First-principles data

Cu_2 on Si(100)-(2×1) fully terminated by H at one H per dimer atom (minimum-energy piled-up or vertical arrangement) was studied in r2SCAN+rVV10 (remark: an atom lies within the surface), where its r_min(Cu-Cu) within the cluster equals 2.29 Å, its shortest adsorbate–H(surface) distance equals 1.78 Å, its sum of the Bader charges of the cluster atoms equals -0.18 e, its net Hirshfeld spin moment of the cluster equals 0.0 Bohr magnetons and its cluster adhesion energy referenced to the unrelaxed gas-phase cluster in its supported shape (positive means bound) equals 2.62 eV.
Within r2SCAN+rVV10, a 2-atom Cu cluster on Ru(0001), with a full layer of H in fcc hollows (minimum-energy piled-up or vertical arrangement) is found to have a r_min(Cu-Cu) within the cluster of 2.22 Å, a shortest adsorbate–H(surface) distance of 1.89 Å, a sum of the Bader charges of the cluster atoms of 0.13 e, a net Hirshfeld spin moment of the cluster of 0.0 Bohr magnetons and a cluster adhesion energy referenced to the unrelaxed gas-phase cluster in its supported shape (positive means bound) of 2.18 eV.
a 3-atom Cu cluster on α-cristobalite SiO2(101) with 4.9 single silanols per nm² (lowest flat-lying form) was studied in r2SCAN+rVV10 (remark: may include a change of the surface itself), where its r_min(Cu-Cu) within the cluster equals 2.24 Å, its shortest adsorbate–O(surface) distance equals 1.99 Å, its sum of the Bader charges of the cluster atoms equals 0.10 e, its net Hirshfeld spin moment of the cluster equals 0.7 Bohr magnetons and its cluster adhesion energy referenced to the unrelaxed gas-phase cluster in its supported shape (positive means bound) equals 1.74 eV.